compound	symmetry	theory	energy of formation [eV per atom]
Sr7Ge2Te2S7	P3m1, #156	r2SCAN	-1.9
ScNiSi3	Cmmm, #65	r2SCAN+rVV10	-0.7
HgAs2O6	P-31m, #162	r2SCAN	-1.1
Tl2BiIBr4	Pnma	r2SCAN+rVV10	-0.9